First-principles data

When the formation of ZnCl and CH₃Cl from ZnCl₂ and CH₃ via gas-phase abstraction is calculated with ωB97X-D3(BJ), the Hirshfeld atomic charge of zinc in product 1 is 0.33 e, the d(C–Cl) of the new bond in the second product is 1.77 Å, the Mayer bond order (MBO) of the newly formed C–Cl bond in the second product is 0.97 and the q_Hirshfeld(C) in product 2 is -0.08 e.